Within AMSET without the carriers' screening of phonons (r2SCAN's bands fitted to HSE06's, with spin-orbit coupling), tetragonal Ga2SiTe (I-42d) is found to have a thermoelectric power from AMSET for 10¹⁹ electrons/cm³ at 900 K of -491 μV/K, a polar optical phonon scattering rate of electrons in the pure crystal at 900 K of 53.0 per ps, a polar optical phonon (POP) fraction of intrinsic electron scattering at 900 K of 78 % and a σ (AMSET, n_e = 10¹⁹ cm⁻³, T = 900 K) of 80 S/cm.
Within r2SCAN+rVV10, the (10-10) surface of Pd25Ge9 (P-3) is found to have a surface energy γ of 1.7 J/m2.
Within r2SCAN+rVV10, a (011)-oriented surface of triclinic (XeF2)(N2O4) (P-1) is found to have an IP of 7.6 eV.
calcite-type MnCO3 was studied in r²SCAN, where its formation energy equals -1.7 eV atom⁻¹. Experiment gives it a formation enthalpy of -213.9 kcal/mol (crystalline).
Within r2SCAN+rVV10, Sr5Bi3O (Pnma) is found to have a net spin moment of 0.0 μB/atom.
CaAuIn (Pnma) was studied in the Boltzmann equation for a metal (r2SCAN, scaled by Ziman's formula, with PBEsol's spin-orbit correction), where its electrical resistivity due to phonon scattering at 77 K in the Ziman approximation, using r2SCAN with any correction for spin-orbit interaction equals 6.71 uOhm cm.
orthorhombic Ba2Sc2O5 (Ima2) was studied in HSE06, where its formation energy equals -3.2 eV atom⁻¹.
monoclinic BiScO4 (P2/c) was studied in AMSET without the carriers' screening of phonons (r2SCAN's bands fitted to HSE06's, with spin-orbit coupling), where its n-type carrier mobility at 900 K computed with AMSET equals 9 cm² V⁻¹ s⁻¹, its maximum n-type power factor at 900 K (AMSET) equals 3.8 μW/(cm K²), its thermoelectric power from AMSET for 10¹⁹ electrons/cm³ at 900 K equals -340 μV/K, its ZT at optimal n-type doping (T = 900 K, assumed κ_L) equals 0.25, its AMSET-calculated n-type mobility at 900 K along the axis with the second-highest mobility equals 10 cm² V⁻¹ s⁻¹ and its polar optical phonon scattering rate of electrons in the pure crystal at 900 K equals 356.0 per ps.
Within r2SCAN+U, orthorhombic Mg3MnO4 (Cmmm) is found to have a ρ of 4.08 g/cm3 and an E_hull (compound itself excluded from the hull) of 21 meV atom⁻¹.
Within PBEsol, hexagonal Ba2Zn6Ge3 (P-62m) is found to have an ω_ln of 10.2 meV, a defect-free London length λ_L of 88 nm, a ξ_clean of 470 nm and a twice the first moment of the Eliashberg function α²F(ω) of 80 meV².
Within r²SCAN, Li3YS3 (R-3) is found to have a bulk elastic modulus of 49 GPa.
Within r2SCAN+U, monoclinic CrNbO4 (C2/m) is found to have a maximum on-site magnetic moment of 2.38 μB, a μ_0M_s of 0.00 T and an energy by which FM order is favored over the best competing order of -2 meV per magnetic atom.